Task: estimate the RPBE result for interstitial F at the coincidence interface of Al3Sc(111) with Si-terminated 3C-SiC(111) (one solute atom per 1.16 nm², matched at 4:13 surface cells, rotated by 13.9°, SiC strained by 4.1% and 4.1%) (remark: not checked against measurements; an idealized interface, with no sites tried inside the SiC).
Answer: E_seg at the most stable site, relative to a bulk Al3Sc interstitial site (negative = bound) -0.92 eV